Crystal & Symmetry & Theory & Remark & Effective mass of electrons [m_0] \\
\hline
strontium zinc oxide SrZn$_{2}$O$_{3}$ & Immm & r2SCAN meta-GGA & - & 0.30 \\
silver scandium fluoride Ag$_{2}$ScF$_{5}$ & Immm & DFT (PBEsol) & - & 0.62 \\
SrCa2Se3 & P-3m1 & DFT (PBEsol) & - & 0.37 \\
silver calcium lead chloride Ag$_{2}$CaPbCl$_{6}$ & R3 & vdW-DF3-opt1 & - & 1.13 \\
Ca$_{2}$TlInBr$_{5}$Cl & P1 & r2SCAN meta-GGA & - & 0.80 \\
GaAlPBi & Pmm2 & rMGGAC & doubtful & 0.12 \\
ordered Si$_{0.5}$Ge$_{0.5}$SSe & Imma & SCAN & - & 0.32 \\
AgLiHgSiTe$_{4}$ & I$\bar{4}$ & DFT (PBEsol) & - & 0.08 \\
barium calcium cadmium oxide BaCaCdO$_{3}$ & Cmcm & r2SCAN meta-GGA & - & 0.45 \\
Sr4PBiO & I4mm & mBJ & - & 0.31 \\
BaSrLaTaO$_{6}$ & R3 & MS1 & - & 0.95 \\
Al$_{2}$PBi & I$\bar{4}$2d & r2SCAN meta-GGA & doubtful & 0.32 \\
Sr2ThCu2S5 & C2/m & DFT (PBEsol) & - & 0.50 \\
Rb3KPo2 & P-4m2 & PBEsol+SOC & - & 0.22 \\
CdSiF$_{6}$ & Fm$\bar{3}$m & r2SCAN meta-GGA & - & 0.57 \\
ordered Mg$_{0.2}$Cd$_{0.8}$Se$_{0.6}$Te$_{0.4}$ & R3m & HSE06 hybrid DFT & - & 0.13 \\
ordered InPSTe$_{1.5}$Se$_{1.5}$ & P1 & r2SCAN meta-GGA & - & 0.66 \\
titanium vanadium oxide TiV$_{2}$O$_{4}$ & Imma & r2SCAN meta-GGA & doubtful & 3.90 \\
yttrium iridium hydride YIrH$_{6}$ & R$\bar{3}$m & vdW-DF2 & doubtful & 0.79 \\
lutetium thallium tungsten oxide Lu$_{5}$TlWO$_{12}$ & P1 & r2SCAN meta-GGA & - & 1.96 \\
BaMg2SbBi & P3m1 & GLLB-SC & - & 0.34 \\
strontium calcium magnesium selenide SrCaMgSe$_{3}$ & C2/c & DFT (PBEsol) & doubtful & 0.39 \\
ordered Mg$_{0.25}$Cd$_{0.25}$Hg$_{0.5}$S & I$\bar{4}$2m & DFT (PBEsol) & - & 0.10 \\
cesium actinium oxide CsAcO$_{2}$ & P6$_{3}$/mmc & DFT (PBEsol) & - & 0.55 \\
Pb$_{4}$CdTeSe$_{4}$ & I4/m & DFT (PBEsol) & doubtful: the gap is so narrow that the bands may be inverted & 0.19 \\
BaAl2S4 & I422 & DFT (PBEsol) & doubtful & 0.62 \\
barium strontium titanium selenide BaSrTiSe$_{4}$ & P2$_{1}$/m & r2SCAN meta-GGA & - & 1.40 \\
silver hafnium chloride Ag$_{2}$HfCl$_{6}$ & P$\bar{3}$1m & vdW-DF2 & - & 0.64 \\
GaBAl4N6 & Cm & r2SCAN+D3(BJ)-ATM & - & 0.38 \\
Sr2CdO2ClBr & I4mm & r2SCAN+D3(BJ) & - & 0.33 \\
B$_{2}$AlInPAs$_{3}$ & Cm & HSE06 hybrid DFT & - & 0.26 \\
Rb3BrI2 & P-3m1 & PBEsol+D3(BJ) & - & 0.33 \\